Gd2SiWO8 (space group I-4), at 2 GPa by PBEsol -> volumetric strain -1.233 %
YSc4Al2N7 (space group I4mm, tetragonal) by LDA -> calculated E_gap 0.0 eV